NaGaAs (space group C2/m), (001) surface, 7.1 Å film / PBEsol / surface energy σ 0.23 J/m2